compound & space group & theory & result \\
\hline
LiAuSe & #194 & BLYP & ΔE_f -0.59 eV atom⁻¹ \\
AuSn8Sb & #21 & PBEsol & mean atomic volume 26.5 Å³ per atom \\